Computed values

With PBEsol on r2SCAN+rVV10 geometries, we obtain for perovskite-phase BaZrO$_{3}$ with 1 indium substituted for zirconium and 1 hydrogen interstitial for every 8 formula units (lowest arrangement found, stress-free, space group Pm, pseudocubic axes a ≤ b ≤ c) (remark: not checked against measurements) an average BEC of H along a of 0.61 e, an average H Born charge Z* parallel to b of 0.76 e and a mean cc component of the Born effective charge tensor of H of 0.36 e.